First-principles data

When KAgZrTe3 (P2_1/m) is calculated with r²SCAN+rVV10, the BTE-calculated LTC along the a axis at 300 K using r2SCAN is 0.56 W/mK, the lattice thermal conductivity along the b axis at 300 K (BTE, r2SCAN) is 1.76 W/mK, the c-axis lattice thermal conductivity at 300 K from the Boltzmann transport equation with r2SCAN is 0.78 W/mK, the phonon mean-free-path at a normalised accumulated thermal conductivity of 0.5 at 300 K (Peierls–Boltzmann equation, r²SCAN) is 18.3 nm, the isotopically pure average lattice thermal conductivity at 300 K (r2SCAN, BTE) is 1.09 W/mK and the four-phonon contribution to the total scattering rate of heat-carrying phonons at 300 K (BTE, r2SCAN) is 9.5 %.

When orthorhombic GdAlO3 is calculated with DFT (r2SCAN) (remark: without scattering by spins), the BTE-calculated LTC along the a axis at 300 K using r2SCAN is 8.60 W/mK, the lattice thermal conductivity along the b axis at 300 K (BTE, r2SCAN) is 10.01 W/mK, the c-axis lattice thermal conductivity at 300 K from the Boltzmann transport equation with r2SCAN is 11.13 W/mK, the isotopically pure average lattice thermal conductivity at 300 K (r2SCAN, BTE) is 9.99 W/mK and the maximum directional lattice thermal conductivity at 300 K from the Boltzmann transport equation with r2SCAN is 11.13 W/mK.